DFT results

## TiIrRhPt (space group Pmmm)
RPA@r2SCAN results
ΔH_mix relative to TiIrPt2 (P4/mmm) and TiIrRh2 (P4/mmm): -37.99 meV atom⁻¹